Computed values

PdNb₈ (I4/mmm, no. 139), neutral Nb vacancy (V_Nb) (14-fold site), supercell of 27 atoms; vdW-DF-cx; density of states within about 0.4 eV of the Fermi level: 0.992 states/eV per atom
Ca5Hg3 (Fmmm); BEEF-vdW; density of states within about 0.4 eV of the Fermi level: 0.905 states/eV per atom
AlAu₃Y₄ (Pmm2, no. 25), In replacing Au (In_Au) (site 1 of 3), 1/12 substitution; r2SCAN+SOC; density of states within about 0.4 eV of the Fermi level: 0.721 states/eV per atom
Ga₄Zn₇Ag (P3̄m1, no. 164); HSE06; density of states within about 0.4 eV of the Fermi level: 0.272 states/eV per atom
monoclinic Pt₃Si, Ag replacing Pt (Ag_Pt) (site 2 of 3), 1/24 substitution; r2SCAN; density of states within about 0.4 eV of the Fermi level: 0.294 states/eV per atom
Sc₄Ge₃ (I4̄3d, no. 220); PBEsol; density of states within about 0.4 eV of the Fermi level: 0.519 states/eV per atom; shear modulus (Hill average): 54.86 GPa; Young's modulus (Hill average): 136.4 GPa; elastic constant C11: 187.9 GPa; elastic constant C12: 38.97 GPa; elastic constant C44: 44.64 GPa
Nb3Te2 (I4/mmm), neutral Nb-on-Te antisite, 25-atom cell; HSE06+D3(BJ); density of states within about 0.4 eV of the Fermi level: 0.465 states/eV per atom
α-ditantalum carbide (P3̄m1, no. 164), Sn replacing Ta (Sn_Ta), 1/18 substitution; HSE06; density of states within about 0.4 eV of the Fermi level: 0.198 states/eV per atom
InAg₂Mg₈ (Imm2, no. 44); LDA; density of states within about 0.4 eV of the Fermi level: 0.308 states/eV per atom
Mo₆NbTi (Amm2, no. 38), neutral interstitial H atom (Hᵢ), supercell of 32 atoms; BEEF-vdW; density of states within about 0.4 eV of the Fermi level: 0.610 states/eV per atom
epsilon-dititanium nitride, O replacing N (O_N), 1/8 substitution; LDA; density of states within about 0.4 eV of the Fermi level: 0.530 states/eV per atom
Al₃NiRhIrZr₃ (P3, no. 143), neutral Zr-on-Al antisite defect (Zr_Al), supercell of 27 atoms; r2SCAN; density of states within about 0.4 eV of the Fermi level: 0.536 states/eV per atom
NbMn4In (F-43m), neutral In vacancy, 24-atom cell; WC; density of states within about 0.4 eV of the Fermi level: 1.527 states/eV per atom; spin polarisation near the Fermi level: -11.96 %; net spin moment of the cell: 32.31 μB; largest spin moment on one atom: 2.306 μB
Al₃Ga₄MgBa₂ (C222, no. 21), Ge replacing Ga (Ge_Ga) (site 3 of 3), 1/12 substitution; PBEsol; density of states within about 0.4 eV of the Fermi level: 0.290 states/eV per atom
AlTi₂C (R3m, no. 160), neutral Al vacancy (V_Al), supercell of 64 atoms; optB88-vdW; density of states within about 0.4 eV of the Fermi level: 0.511 states/eV per atom
BiAgSb₂Te₄ (I4/mmm, no. 139); HISS; density of states within about 0.4 eV of the Fermi level: 0.374 states/eV per atom
GaCu₄Y₅ (P4/mmm, no. 123), Si replacing Ga (Si_Ga), 1/4 substitution; PBEsol; density of states within about 0.4 eV of the Fermi level: 0.736 states/eV per atom
IrZr₃ (C2, no. 5), Co replacing Ir (Co_Ir), 1/8 substitution; LDA; density of states within about 0.4 eV of the Fermi level: 1.180 states/eV per atom
Ir₂Si (Fm3̄m, no. 225); r2SCAN; density of states within about 0.4 eV of the Fermi level: 0.749 states/eV per atom
Ir3Se2Te4 (C2/m); r2SCAN; density of states within about 0.4 eV of the Fermi level: 0.192 states/eV per atom
GaAu (Pnma, no. 62); HSE03; density of states within about 0.4 eV of the Fermi level: 0.246 states/eV per atom
Ru₂TaHf₃ (P4/mmm, no. 123), W replacing Hf (W_Hf) (13-fold site), 1/12 substitution; r2SCAN; density of states within about 0.4 eV of the Fermi level: 0.566 states/eV per atom
CuNi₂Ru (P6̄m2, no. 187), neutral Ru-on-Cu antisite defect (Ru_Cu), supercell of 36 atoms; r2SCAN; density of states within about 0.4 eV of the Fermi level: 1.131 states/eV per atom; spin polarisation near the Fermi level: -13.52 %; largest spin moment on one atom: 1.382 μB
RuZr₆Se₂ (P6̄2m, no. 189); HSE12s; density of states within about 0.4 eV of the Fermi level: 0.589 states/eV per atom; shear modulus (Hill average): 67.46 GPa; Young's modulus (Hill average): 172.8 GPa; elastic constant C11: 209.9 GPa; elastic constant C12: 80.43 GPa; elastic constant C13: 101.6 GPa
ScNiZn4 (Pmma); LDA; density of states within about 0.4 eV of the Fermi level: 0.504 states/eV per atom
SnGe₇ (C2/m, no. 12); SCAN; density of states within about 0.4 eV of the Fermi level: 0.044 states/eV per atom
Al₃Fe₂Ru (P4/mmm, no. 123), neutral Fe-on-Ru antisite defect (Fe_Ru), supercell of 24 atoms; HSE12s; density of states within about 0.4 eV of the Fermi level: 0.291 states/eV per atom; spin polarisation near the Fermi level: -26.27 %; net spin moment of the cell: 23.6 μB; largest spin moment on one atom: 3.079 μB
Cu₅Pd₃ (Cmmm, no. 65); HSE06; density of states within about 0.4 eV of the Fermi level: 0.229 states/eV per atom
InRhLa (P31m, no. 157); r2SCAN+SOC; density of states within about 0.4 eV of the Fermi level: 0.708 states/eV per atom
NbWMoS6 (P3m1), Se substituting for S (site 1 of 6), 1 in 24; rVV10; density of states within about 0.4 eV of the Fermi level: 0.267 states/eV per atom
TaAlSe₄ (P2/m, no. 10); LDA; density of states within about 0.4 eV of the Fermi level: 0.247 states/eV per atom
Ga₆Ti₅Hf (Immm, no. 71), neutral Ga vacancy (V_Ga) (next to 4 Ga, 2 Hf and 6 Ti), supercell of 36 atoms; r2SCAN; density of states within about 0.4 eV of the Fermi level: 0.675 states/eV per atom